Calculated properties

With MACE-MPA-0+D3(BJ) (machine-learned potential), we obtain for Al4Se3S (P3m1) a Hill shear modulus of 19.95 GPa, a polycrystalline Young's modulus (Hill) of 51.16 GPa, an elastic stiffness constant C11 of 98.16 GPa, an elastic stiffness constant C12 of 34.95 GPa, an elastic stiffness constant C13 of 15.74 GPa and an elastic stiffness constant C33 of 50.12 GPa.